formula	symmetry	system	functional	result
orthorhombic Tl₂CdBr₃F	Immm	-	r2SCAN+rVV10	occupation n_6s per Tl atom 2.0; occupied Tl 6s band centre relative to the VBM -3.54 eV; occupation n_6p per Tl atom 0.6; occupied Tl 6p band centre relative to the VBM -2.17 eV; occupation n_4d per Cd atom 10; occupied Cd 4d band centre relative to the VBM -7.18 eV
cubic TiVMoMn	F4̄3m	-	r2SCAN	imaginary part of the interband dielectric function at 3 eV 25; imaginary part of the interband dielectric function at 5 eV 12
orthorhombic Ag₂HgCdF₈	F222	-	HSE06	theoretical energy gap 2.8 eV
trigonal SrIrSbO₆	P3̄1c	193Ir Mössbauer parameters	r2SCAN	Ir IS vs. Ir metal -0.04 mm/s
monoclinic Tl₃TmY₂S₆	C2/m	-	r2SCAN+rVV10	electron band mass 0.92 mₑ
triclinic Sc₄Zr₃O₁₂	P1	-	r2SCAN+SOC	spin splitting ΔEVB 4 meV; conduction band spin-splitting energy 1 meV
triclinic C₂₀H₂₄Br₂N₈O₆S₂	P1̄	-	r2SCAN+rVV10 shifted to the HSE06 gap	589 nm refractive index along an indicatrix axis inclined at 27° to b 1.59; 589 nm refractive index along an indicatrix axis inclined at 36° to a 1.77; refractive index at 589 nm at 28° to the c axis 2.10
trigonal TlYHgF₆	P312	-	r2SCAN+SOC	spin splitting ΔEVB 6 meV; conduction band spin-splitting energy 0.00 meV; CB spin-splitting coefficient α 0.07 eV Å
orthorhombic ScZrGe₄	Amm2	-	r2SCAN	(ρλ)_max (worst transport axis) 40.8 ×10⁻¹⁶ Ω m²
orthorhombic Zr₂Cu₃Ga	Fmmm	-	r2SCAN	principal component of the electric field gradient at the gallium site 9.35 ×10²¹ V/m²; asymmetry parameter of the electric field gradient at Ga 0.07; Ga NQCC (absolute value) 38.7 MHz; highest Ga NQR frequency 19.3 MHz
orthorhombic BaAu₃Ga₂	Cmcm	-	r2SCAN	shear modulus μ 21.1 GPa; Young's modulus of elasticity 57.6 GPa; Poisson ratio (ν) 0.37; ρ 10.9 g cm⁻³; bulk modulus of elasticity 72.4 GPa; universal anisotropy index A^U 0.57
tetragonal Ru₂Rh₉Pt	P4/mmm	-	r2SCAN	Fermi-level DOS including spin-orbit effects 1.11 per eV per atom; SOC-corrected cohesive energy 5.39 eV per atom